First-principles data

| compound | system | functional | Ni-N distance (bond that the reaction breaks) [Å] | Ni-N Mayer bond order (bond that the reaction breaks) | H-I distance (bond that the reaction breaks) [Å] | H-I Mayer bond order (bond that the reaction breaks) | Ni-I distance (bond that the reaction forms) [Å] | Ni-I Mayer bond order (bond that the reaction forms) |
|---|---|---|---|---|---|---|---|---|
| product complex of the gas-phase protolysis Ni(Me-amd)2 + HI → Ni(Me-amd)I + HMe-amd | singlet; HMe-amd: N,N'-dimethylacetamidine, Me-amd: N,N'-dimethylacetamidinate | ωB97X-D3(BJ) | 1.91 | 0.56 | 2.74 | 0.07 | 2.49 | 0.81 |